First-principles data

Calculations on TaS₂ (space group R3̄m, no. 166) with PET-MAD-S 1.6 (machine-learned potential) (remark: doubtful: it includes the strain energy of another functional's geometry) yield a formation energy of -1.19 eV per atom. Experiment gives TaS2 (phase not stated) a formation enthalpy of -354 kJ/mol (298.15 K).